Computed values

With r2SCAN on HSE06 geometries, we obtain for Fe on Si's site in 3C-SiC (F-43m) (3C polytype, charge -1, spin 5/2, about Td symmetry, nucleus: Si with 4 C at 1.88 to 1.89 Å, 4.35 Å from the atom with the most spin, mean of 6 alike) a site spin magnetisation (Voronoi-cell integration) of 0.000 electrons.
With DD-PBE0 on HSE06 geometries, we obtain for Ta on Hf's site in HfO2 (Pca21) (charge -2, spin 1/2, about C1 symmetry, nucleus: Hf with 7 O at 2.07 to 2.21 Å, 3.51 Å from the atom with the most spin) (remark: this charge is never the stable one; the electron may be partly the host's own) a site spin magnetisation (Voronoi-cell integration) of 0.004 electrons.